DFT results

r²SCAN predicts that a neutral Cr-on-Ga antisite in V4Cr3Ga [P4/mmm] (32-atom cell) has an average outward displacement of the defect's nearest neighbors of -0.068 Å and a maximum host-atom displacement of 0.070 Å. PBEsol+SOC gives TaV2Ga [P4/mmm] a density of states within about 0.4 eV of the Fermi energy of 0.863 states/eV per atom. r2SCAN+SOC predicts that orthorhombic Zn₃Ir₃Mg₂ [Amm2] has a density of states within about 0.4 eV of the Fermi energy of 0.467 states/eV per atom. PBEsol predicts that orthorhombic PdPt₂B(110) surface [Cmcm] (9.7 Å film) has a specific surface energy of 1.9 J/m^2. rVV10 gives an ultrathin sheet of orthorhombic InScS₃ [Cmc2₁] (2 layers) a cleaving energy of 0.4 J/m^2. PBEsol predicts that an ultrathin sheet of ordered Hf₀.₅Zr₀.₅STe has a work function Φ of 5.1 eV. HSE06 predicts that tetragonal CoSc₂Si₂ [P4/mbm] has a theoretical band-gap energy of 0.0 eV. r²SCAN predicts that tetragonal Sc₁₀Ge₄N₃ [I4/mmm] has a length of lattice vector a of 4.312 Å and a cell parameter along the c axis of 31.48 Å. r2SCAN+D3(BJ) gives tetragonal SnAg₂BeS₄(100) surface [I4̄] (11.3 Å film) an electron affinity (EA) of 3.8 eV. r²SCAN gives monoclinic In₃AgAu₆(100) surface [P2₁/m] (8.2 Å film) a work function Φ of 4.3 eV. PBEsol+D3 predicts that orthorhombic Mg₂SrO₃(010) surface [Immm] (8.3 Å film) has an electron affinity (EA) of 1.3 eV. optB88-vdW gives a neutral Pt vacancy in Sr6RhPt [P-31c] (32-atom cell, from the pure elements) (remark: doubtful: it includes the strain energy of another functional's geometry) a defect formation energy of 2.1 eV. PBEsol gives monoclinic ordered In₀.₄Al₀.₆P₀.₈Sb₀.₂ [Cm] a Hill shear modulus of 35.85 GPa, a Hill Young's modulus EH of 92.02 GPa, a Hill-averaged Poisson ratio of 0.283, an estimated Vickers hardness (empirical correlation) of 5.413 GPa and a longitudinal sound velocity vl (polycrystalline) of 5.525 km s⁻¹. LDA gives rhombohedral VTiZr₂C₄(112̄0) surface [R3m] (7.9 Å film) a density of states within about 0.2 eV of the Fermi energy of 0.362 states/eV per atom. r²SCAN predicts that the (101) surface of Nb5AlSn2 [I4/mcm] (4.6 Å film) has a ⟨dNN⟩ of 2.715 Å, a separation of the film's two opposite outermost atomic planes of 3.463 Å and a shortest interatomic distance of 2.607 Å. PBEsol predicts that neutral H in an interstitial position in orthorhombic Ta₄SiC₂ [Cmcm] (42-atom cell) has a density of states within about 0.4 eV of the Fermi energy of 0.371 states/eV per atom. HSE06+D3 gives a sheet of CdAlCl4 [P-1] (1 layer) an ionization energy of 7.0 eV. PBEsol predicts that the (100) surface of LaYBC2 [I4mm] (7.5 Å film) has a density of states within about 0.2 eV of the Fermi energy of 0.504 states/eV per atom. LDA predicts that a neutral vacant S site (5-fold site) in orthorhombic CsPS₃ [Immm] (40-atom cell, from the pure elements) (remark: doubtful: it includes the strain energy of another functional's geometry) has a defect formation energy of 1.1 eV. LAK predicts that an ultrathin sheet of WSTe has an electron affinity (EA) of 3.5 eV. PET-OMat-S (machine-learned potential) predicts that trigonal Bi₂Zn₂Ba [P3̄m1] has a Hill shear modulus of 10.65 GPa, a Hill Young's modulus EH of 28.78 GPa, an elastic modulus C11 of 56.37 GPa, an elastic modulus C12 of 16.41 GPa, an elastic modulus C13 of 24.53 GPa and an elastic modulus C33 of 47.06 GPa. r2SCAN+SOC gives monoclinic MoNb₁₀(001) surface [C2/m] (12.3 Å film) a work function Φ of 3.8 eV. BLYP predicts that a neutral Ga antisite on the Te site (next to 1 Ga and 5 In) in tetragonal ordered In₀.₆₂₅Ga₀.₃₇₅Te [I4/mmm] (32-atom cell) has a density of states within about 0.4 eV of the Fermi energy of 0.399 states/eV per atom. SevenNet-0 (machine-learned potential) predicts that orthorhombic Ga₂Zn₆Mg [Immm] has a Hill shear modulus of 9.59 GPa, a Hill Young's modulus EH of 27.23 GPa, a Hill-averaged Poisson ratio of 0.420, a longitudinal sound velocity vl (polycrystalline) of 3.398 km s⁻¹, an aggregate shear-wave velocity VS of 1.259 km s⁻¹ and a θD from elastic constants of 165.6 K.